Calculated properties

At the r2SCAN level, LaMn2Al2C [P4/mmm] (remark: doubtful: the cell may not be fully relaxed) shows a max. atomic spin moment m_s of 2.473 μB.

According to HSE06, a tellurium dopant on a selenium site in ordered Mg0.75Zn0.25Se [P-43m, cubic] (Te doping level: 12.5%) has a calculated largest energy gap near the Fermi level of 2.759 eV and a calculated highest occupied to lowest unoccupied eigenvalue gap of 2.759 eV.

According to HISS, EuPdGe3 [I4mm] has a magnetic moment per atom of 1.4 Bohr magnetons per atom.

At the LDA level, Sb6Se6TeS2 [Cm, monoclinic] (remark: doubtful: it includes the strain energy of another functional's geometry) shows a formation energy per atom of -0.3 eV per atom.

According to PET-OMat-S (machine-learned potential), Al3PdIrNiZr3 [P-6, hexagonal] has a G_VRH of 53.19 GPa, a polycrystalline Young's modulus (Hill) of 141.4 GPa, a maximum phonon frequency at Γ (simulation cell) of 325.7 1/cm, an energy relative to the composition-weighted average of Zr3Ir2PdAl3 and Zr3Ni2PdAl3 in their P-62m forms of -5.713 meV per atom, a ν_H of 0.329 and a polycrystalline longitudinal elastic wave velocity v_l of 5.225 km/s.

According to PBEsol, a magnesium dopant on a germanium site in iron digermanide (FeGe2) [I4/mcm, tetragonal] (on 1 of 16 sublattice sites) has a density of states within about 0.4 eV of the Fermi energy of 0.528 states/eV per atom, a spin polarization ratio near the Fermi energy of -28.81 %, a total spin moment per cell of 8.919 μB and a max. atomic spin moment m_s of 1.294 μB.

At the r2SCAN level, a copper dopant on a nickel site in Ni4Sc3Ge2Si2 [Immm, orthorhombic] (Cu doping level: 25%) shows an a of 3.873 angstrom, a b-axis length of 6.477 angstrom, a unit-cell parameter c of 12.85 angstrom, an average distance from the dopant site to its 10 nearest neighbors of 2.621 angstrom and a volumetric strain based on volume per atom of 1.471 %.

According to PBEsol, the (100) surface plane of In5Ir [I4/mcm, tetragonal] (film 7.1 angstroms in thickness) has a surface energy σ of 0.7 J/m2.

According to MS0, LaCmCl6 [P-6, hexagonal] has a directionally averaged hole effective mass (harmonic mean) of 2.498 mₑ, a max. atomic spin moment m_s of 6.603 μB and an enthalpy of mixing ΔH_mix relative to CmCl3 and LaCl3 in the P63/m structure of 4.332 meV per atom.

According to PBEsol, an arsenic dopant on a copper site in CdCu2SiSe4 [Pmn2_1, orthorhombic] (on 1 of 8 sublattice sites) has a substitution energy E_sub of 2.0 eV.

At the r2SCAN level, S substituting for Br in a sheet of Sr2SeBr2 (1 in 14) shows a total spin moment per cell of 1 μB and a max. atomic spin moment m_s of 0.725 μB.

At the PBEsol level, the (001) surface plane of Ag2Te3 [Immm, orthorhombic] (film 9.9 angstroms in thickness) shows a calculated bandgap energy of 0.0 eV.

At the SevenNet-0 (machine-learned potential) level, TlOsOCl4 [C2/m, monoclinic] (remark: doubtful: it includes the strain energy of another functional's geometry) shows a formation energy per atom of -0.9 eV per atom.

At the PBEsol level, a neutral copper vacancy (next to 4 Cu and 6 Sn) in Sn4Cu5Au [P1, triclinic] (30 atoms per supercell) shows a density of states within about 0.4 eV of the Fermi energy of 0.334 states/eV per atom.

According to rMS-RPBEl, the (001) surface plane of Ru2SrGe2 [Fddd, orthorhombic] (film 9.7 angstroms in thickness) has an E_vac − E_F of 3.1 eV.

According to BEEF-vdW, a neutral interstitial hydrogen atom in Co3Rh [P6_3/mmc, hexagonal] (24-atom supercell, Co-rich conditions) (remark: doubtful: it includes the strain energy of another functional's geometry) has a formation enthalpy of 0.4 eV.

According to HSE06, a cadmium dopant on a magnesium site in Cu3Mg2P [P6_3/mmc, hexagonal] (on 1 of 12 sublattice sites) has a density of states within about 0.4 eV of the Fermi energy of 0.170 states/eV per atom.

According to PBEsol, a vanadium dopant on a hafnium site in t-hafnium oxide (V doping level: 12.5%) has a total spin moment per cell of 1 μB and a max. atomic spin moment m_s of 0.805 μB.

According to mBEEF, the (110) surface plane of InIr2Ti [P4/mmm, tetragonal] (film 4.2 angstroms in thickness) has an E_vac − E_F of 4.7 eV.

At the r2SCAN+D3(BJ)-ATM level, Pd2Pt8Rh [C2/m, monoclinic] shows an average volume per atom of 15 Å3/atom.

At the MN15-L level, Bi substituting for Cu (site 1 of 3) in Cu2C3S3 [P-1] (25% Bi) shows a density of states within about 0.4 eV of the Fermi energy of 0.231 states/eV per atom.

At the HSE06 level, Zn3HgS3Te [Amm2] shows a calculated bandgap energy of 1.1 eV.

According to r2SCAN+SOC, the (10-10) surface plane of Zn2RuSi [P6_3/mmc, hexagonal] (film 10.3 angstroms in thickness) has an E_vac − E_F of 4.3 eV.

At the HSE06 level, K2NaZnF6 [Fm-3m] (remark: doubtful: it includes the strain energy of another functional's geometry) shows a formation energy per atom of -2.4 eV per atom.